DFT results

compound	space group	system	functional	remark	result
Rh3Zn	Imm2	+1.5% biaxial strain parallel to (100), zero out-of-plane strain	r2SCAN meta-GGA	-	electronic density of states near the Fermi level (within about 0.2 eV) 0.722 states/eV per atom; avg. Fermi velocity v_F 4.126 10⁵ m/s; mean in-plane normal stress in the tension-positive convention 7.751 GPa
AsMo3	Pm-3n	using the Cr3As cell parameters	DFT (PBEsol)	-	electronic density of states near the Fermi level (within about 0.2 eV) 0.462 states/eV per atom
GePdTi	P-62m	ε_[0001] = +2.4%, uniaxial	HSE12s	-	electronic density of states near the Fermi level (within about 0.2 eV) 0.295 states/eV per atom; strain energy 3.535 meV atom⁻¹; uniaxial stress (+ tensile, − compressive) 3.009 GPa
hexagonal titanium diboride	-	[1-100]–[11-20] shear strain: +2.25%	DFT-LDA	-	electronic density of states near the Fermi level (within about 0.2 eV) 0.125 states/eV per atom; strain energy 4.102 meV atom⁻¹; shear stress 7.159 GPa
TiNb2Si2	P4/mbm	-1.5% biaxial strain in the (001) plane	DFT-LDA	-	electronic density of states near the Fermi level (within about 0.2 eV) 0.287 states/eV per atom
Nb2Se3	P21/m	(100) in-plane biaxial strain of +2.4%	GFN1-xTB (tight binding)	-	electronic density of states near the Fermi level (within about 0.2 eV) 1.132 states/eV per atom; mean in-plane normal stress in the tension-positive convention 2.681 GPa
Al3Mn2Ru	P4/mmm	-	DFT-LDA	-	electronic density of states near the Fermi level (within about 0.2 eV) 0.833 states/eV per atom; DOS spin polarization near E_F -65.77 %; maximum atom-resolved spin moment 1.930 μ_B
Sc2Bi2TeSe	P4mm	+1% biaxial strain in the (100) plane	MS1	-	electronic density of states near the Fermi level (within about 0.2 eV) 0.153 states/eV per atom
AgIn2Ni	P3m1	external pressure of 16 GPa	DFT-LDA	doubtful: the k-mesh, or the interpolation on it, may be too coarse	electronic density of states near the Fermi level (within about 0.2 eV) 0.448 states/eV per atom; avg. Fermi velocity v_F 6.157 10⁵ m/s
Au4Ni3	Cm	-	r2SCAN meta-GGA	-	electronic density of states near the Fermi level (within about 0.2 eV) 0.771 states/eV per atom; DOS spin polarization near E_F -58.86 %; maximum atom-resolved spin moment 0.657 μ_B
CoCuIrTi	F-43m	-	PBEsol+SOC	-	electronic density of states near the Fermi level (within about 0.2 eV) 1.137 states/eV per atom; maximum atom-resolved spin moment 0.630 μ_B; maximum absolute site-resolved orbital moment m_orb 0.046 μ_B
AlGaTe2	P4/nmm	-	rev-vdW-DF2	doubtful: the k-mesh, or the interpolation on it, may be too coarse	electronic density of states near the Fermi level (within about 0.2 eV) 0.433 states/eV per atom
CoMnNi2Pd2	P2/m	-	PBEsol+SOC	-	electronic density of states near the Fermi level (within about 0.2 eV) 1.133 states/eV per atom; maximum atom-resolved spin moment 3.231 μ_B; maximum absolute site-resolved orbital moment m_orb 0.074 μ_B
TaTe2 (tantalum ditelluride)	R3m	external pressure of 6 GPa	rVV10	-	electronic density of states near the Fermi level (within about 0.2 eV) 0.881 states/eV per atom; avg. Fermi velocity v_F 2.686 10⁵ m/s; isotropic shear modulus μ (Hill approximation) 37.39 GPa; E_Hill 95.92 GPa; C11 136.4 GPa; C12 52.45 GPa
MoSe4Sn	Cm	external pressure of 2 GPa	rev-vdW-DF2	-	electronic density of states near the Fermi level (within about 0.2 eV) 0.416 states/eV per atom
BaAg2SnSe4	I-42m	-	DFT-LDA	-	electronic density of states near the Fermi level (within about 0.2 eV) 0.032 states/eV per atom